First-principles data

CeCo2P2 (#139) by r²SCAN => reflectivity (450 nm) 45 %, reflectivity (550 nm) 56 %, reflectivity (633 nm) 55 %, reflectivity (650 nm) 54 %
CaMgPt2Ga (I-4m2) by r²SCAN => reflectivity (450 nm) 48 %, reflectivity (550 nm) 55 %, reflectivity (633 nm) 57 %, reflectivity (650 nm) 58 %
AgIn4Bi (#12) by r²SCAN => reflectivity (450 nm) 79 %, reflectivity (550 nm) 81 %, reflectivity (633 nm) 81 %, reflectivity (650 nm) 81 %
Ca4Zn (#139) by r²SCAN => reflectivity (450 nm) 50 %, reflectivity (550 nm) 71 %, reflectivity (633 nm) 77 %, reflectivity (650 nm) 77 %
ZnTe (Cmcm) by r²SCAN+rVV10 => reflectivity (450 nm) 41 %, reflectivity (550 nm) 37 %, reflectivity (633 nm) 34 %, reflectivity (650 nm) 33 %
Pu2BrCl4 (#166) by r²SCAN+U => reflectivity (450 nm) 15 %, reflectivity (550 nm) 12 %, reflectivity (633 nm) 11 %, reflectivity (650 nm) 11 %
V4NiGeC2 (#187) by r²SCAN => reflectivity (450 nm) 52 %, reflectivity (550 nm) 56 %, reflectivity (633 nm) 56 %, reflectivity (650 nm) 57 %
Ca3Cu2Ge3 (Cmcm) by r²SCAN => reflectivity (450 nm) 50 %, reflectivity (550 nm) 46 %, reflectivity (633 nm) 47 %, reflectivity (650 nm) 46 %
Na6AgCl8 (#225) by r²SCAN => reflectivity (450 nm) 6 %, reflectivity (550 nm) 6 %, reflectivity (633 nm) 9 %, reflectivity (650 nm) 9 %
PdAu6Zn (#139) by r²SCAN => reflectivity (450 nm) 50 %, reflectivity (550 nm) 57 %, reflectivity (633 nm) 61 %, reflectivity (650 nm) 63 %
PdPt2Ge4 (C2/m) by r²SCAN => reflectivity (450 nm) 50 %, reflectivity (550 nm) 58 %, reflectivity (633 nm) 59 %, reflectivity (650 nm) 59 %
Ca2Au2Sn (#127) by r²SCAN => reflectivity (450 nm) 53 %, reflectivity (550 nm) 59 %, reflectivity (633 nm) 64 %, reflectivity (650 nm) 65 %
MgIn4Sn (#187) by r²SCAN => reflectivity (450 nm) 91 %, reflectivity (550 nm) 91 %, reflectivity (633 nm) 90 %, reflectivity (650 nm) 90 %
Pt2Cu3Au (#123) by r²SCAN => reflectivity (450 nm) 57 %, reflectivity (550 nm) 58 %, reflectivity (633 nm) 66 %, reflectivity (650 nm) 67 %
CuSbAsTe (#166) by r²SCAN+rVV10 => reflectivity (450 nm) 36 %, reflectivity (550 nm) 29 %, reflectivity (633 nm) 37 %, reflectivity (650 nm) 37 %